Computed values

Crystal, Symmetry, Theory, Result
MnTi2VO8, Cm, DFT-PBE, magnetic moment 0.00 μB per atom
NaCrZrF7, Cmcm, r²SCAN+U, ρ_calc 3.48 g/cm3; energy relative to competing phases 92 meV/atom
orthorhombic cesium silver tantalum sulfide Cs₂AgTaS₄, Fddd, HSEsol, formation enthalpy -1.20 eV per atom
cubic chromium platinum antimonide CrPtSb, F-43m, DFT-r2SCAN, magnetic moment 0.00 μB per atom
monoclinic palladium platinum chloride PdPt₂Cl₆, C2/m, r²SCAN+rVV10, formation enthalpy -0.58 eV per atom
monoclinic zinc aluminum telluride ZnAl₂Te₄, C2/m, r²SCAN+rVV10, formation enthalpy -0.50 eV per atom
orthorhombic MnO₃Cl, Cmc2₁, DFT-PBE, ρ_calc 1.94 g/cm3; energy relative to competing phases 14 meV/atom; E_coh 3.93 eV per atom
monoclinic MgGeO₂(OH)₂, Pm, r²SCAN+rVV10, shear modulus 106 GPa; modulus of elasticity 256 GPa